DFT results

Hf5Te(001) surface (C2/m, monoclinic)
functional: r²SCAN
work function Φ: 3.87 eV

Y5Si2Sb2 (Cmce), (100) surface
functional: r²SCAN
work function Φ: 4.14 eV

LaMgCu2 (P63/mmc), (10-10) surface
functional: r²SCAN
work function Φ: 3.26 eV

Sc3Si5(10-10) surface (P-62m, hexagonal)
functional: r²SCAN
work function Φ: 4.38 eV

PrCo2Ge2(103) surface (I4/mmm, tetragonal)
functional: r²SCAN
work function Φ: 4.05 eV

Pr3CoC4(001) surface (C2/m, monoclinic), ISPIN = 1
functional: r²SCAN
work function Φ: 2.33 eV

ThWSi2(001) surface (Pnma, orthorhombic)
functional: DFT-LDA
work function Φ: 4.14 eV

ThHg2 (P63/mmc), (20-23) surface
functional: r²SCAN
work function Φ: 3.71 eV

PmBi2(101) surface (Pnma, orthorhombic)
functional: r²SCAN
work function Φ: 4.11 eV

Zr3Se(111) surface (P42/n, tetragonal)
functional: r²SCAN
work function Φ: 3.46 eV

Mn2Pt5Ge(201) surface (Pbam, orthorhombic)
functional: r²SCAN
work function Φ: 5.02 eV

LaLuO2(10-17) surface (R-3m, rhombohedral)
functional: r²SCAN
work function Φ: 2.57 eV

Sc2C(0001) surface (P-3m1, trigonal)
functional: r2SCAN+rVV10
work function Φ: 4.22 eV

TiTaCu(102) surface (P4/nmm, tetragonal)
functional: r²SCAN
work function Φ: 3.79 eV

LaRu4B4 (P42/n), (310) surface
functional: r²SCAN
work function Φ: 4.08 eV

Ti2V2C3(31-1) surface (C2/m, monoclinic)
functional: r²SCAN
work function Φ: 4.14 eV

Sc2CoZn(102) surface (P4/mmm, tetragonal)
functional: r²SCAN
work function Φ: 3.73 eV

NbGe (P213), (210) surface
functional: GGA-PBEsol
work function Φ: 4.43 eV

SrPdSi(10-13) surface (P63/mmc, hexagonal)
functional: r²SCAN
work function Φ: 3.09 eV

Fe2CoGe(011) surface (Pmmn, orthorhombic)
functional: r²SCAN
work function Φ: 4.35 eV

LaSc2O4(001) surface (Cmcm, orthorhombic)
functional: r2SCAN+rVV10
work function Φ: 3.19 eV

Ti3Nb2C4(001) surface (C2/m, monoclinic)
functional: r²SCAN
work function Φ: 3.42 eV

La2AgN(150) surface (Cmcm, orthorhombic)
functional: r²SCAN
work function Φ: 2.55 eV

YPtZn (Pnma), (210) surface
functional: r²SCAN
work function Φ: 3.64 eV